Calculated properties

1. N<sub>2</sub>O* dissociation to NO* + N* on Cl/Ru(0001) with 5.9 Cl atoms/nm², cell cross-section 1.02 nm^2: harmonic transition-state theory on optB88-vdW//rev-vdW-DF2 (remark: the same calculation in rev-vdW-DF2 missed its lab check on clean surfaces' barriers) 200 °C forward rate constant, log10(k/s⁻¹) 10.9, 300 °C forward rate constant, log10(k/s⁻¹) 11.1, 400 °C forward rate constant, log10(k/s⁻¹) 11.2, log10 of the backward rate constant in site⁻¹ s⁻¹ at 300 °C and unit coverages -5.3, common logarithm of the reaction probability per surface collision from the gas phase at 300 °C, layer blocking not included 0.0
2. CN(ads) → C(ads) + N(ads) on Ir(100): harmonic transition-state theory on rev-vdW-DF2 (remark: this method missed its lab check on barriers) 200 °C forward rate constant, log10(k/s⁻¹) -3.1, 300 °C forward rate constant, log10(k/s⁻¹) -0.3, 400 °C forward rate constant, log10(k/s⁻¹) 1.7, log10 of the backward rate constant in site⁻¹ s⁻¹ at 300 °C and unit coverages -1.4